Calculations on cubic HoRh2(110) surface [Fd-3m, cubic] with r2SCAN yield a surface energy γ of 1.98 J/m2.
With HSE06, we obtain for orthorhombic CdSbP [Pna21, orthorhombic] a computed band gap of 1.06 eV.
Calculations on triclinic Li11Nb12O36 [P1, triclinic] with r2SCAN yield a formation energy from the elements of -2.75 eV per atom.
With r2SCAN, we obtain for tetragonal YPaO4(112) surface [I41/amd, tetragonal] a surface energy γ of 0.95 J/m2.
With r2SCAN, we obtain for orthorhombic Er2Ni2Au(010) surface [Cmmm, orthorhombic] (no spin) a workfunction of 4.08 eV.
Calculations on monoclinic InTeSe [P21/c, monoclinic] with r²SCAN+rVV10 yield an energy cost of exfoliation per unit area (ΔE_exf) of 19.9 meV/Å^2.
Calculations on tetragonal Yb5Si3 [I4/mcm, tetragonal] with r2SCAN (remark: the magnetic order is undecided) yield a magnetic moment per atom of 0.06 μB per atom.
Calculations on BiScS3 [R3c] with r2SCAN yield a formation energy from the elements of -1.27 eV per atom.
Calculations on orthorhombic LuCoC2 [Amm2, orthorhombic] with r2SCAN yield a bulk modulus K of 189 GPa.
With a hydrogen-like model (on r²SCAN's band mass), we obtain for H_i in hexagonal cadmium selenide (remark: a hydrogen-like estimate) a donor level below the CBM of 0.02 eV and a distance of the deepest charge transition level from the closer band edge of 0.02 eV.
With a search for surface states (r²SCAN+rVV10), we obtain for tetragonal Al2SbAs [I-42d, tetragonal] (remark: may differ on a face or cut of like energy) a computed Eg(surface, semilocal) of 1.05 eV.
Calculations on hexagonal RuTa3S6 [P6322, hexagonal] (no spin) with r²SCAN+rVV10 yield a ρ of 8.21 g/cc, a cohesive energy of the solid of 6.18 eV per atom and a DOS(EF) of 0.349 per eV per atom.